ordered CuGa0.5Al0.5O2 in C2/m, (10-1) facet / r2SCAN / ionisation potential (IP) with the slab's exchange-correlation functional: 5.06 eV / electron affinity calculated with the slab's functional: 3.29 eV
BiYO2S in P3m1, (11-20) facet, against: water / r²SCAN+rVV10 / ionisation potential (IP) with the slab's exchange-correlation functional: 4.63 eV / electron affinity calculated with the slab's functional: 1.87 eV
AsClF4 in Imm2, (110) facet, against: InP / r²SCAN+rVV10 / ionisation potential (IP) with the slab's exchange-correlation functional: 9.36 eV / electron affinity calculated with the slab's functional: 4.90 eV
AlTlO2 in Ima2, (110) facet / r2SCAN / ionisation potential (IP) with the slab's exchange-correlation functional: 5.35 eV / electron affinity calculated with the slab's functional: 2.23 eV